Computed values

Formula & Space group & Theory & Result \\
\hline
Pd4AuAs & C2/m & DFT (r2SCAN) & resistivity times mean free path along worst axis 26.3 ×10⁻¹⁶ Ω m² \\
Ru$_{6}$Ta$_{5}$Mg & Immm, orthorhombic & DFT (r2SCAN) & resistivity times mean free path along worst axis 16.9 ×10⁻¹⁶ Ω m²; spin polarisation of current 9 % \\
RhNi$_{2}$MgB & P4/mmm, tetragonal & DFT (r2SCAN) & resistivity times mean free path along worst axis 133 ×10⁻¹⁶ Ω m² \\
ZnMoTa$_{2}$ & P4/mmm, tetragonal & DFT (r2SCAN) & resistivity times mean free path along worst axis 21.0 ×10⁻¹⁶ Ω m² \\
Al$_{4}$NiFe$_{3}$ & P2/m, monoclinic & DFT (r2SCAN) & resistivity times mean free path along worst axis 29.2 ×10⁻¹⁶ Ω m² \\
CaMg3Pd4 & P4/mmm & DFT (r2SCAN) & resistivity times mean free path along worst axis 27.5 ×10⁻¹⁶ Ω m² \\
PtNi$_{4}$Ti & P6/mmm, hexagonal & DFT (r2SCAN) & resistivity times mean free path along worst axis 31.3 ×10⁻¹⁶ Ω m² \\
Zn$_{9}$CuPd$_{2}$ & P-1, triclinic & DFT (r2SCAN) & resistivity times mean free path along worst axis 11.4 ×10⁻¹⁶ Ω m² \\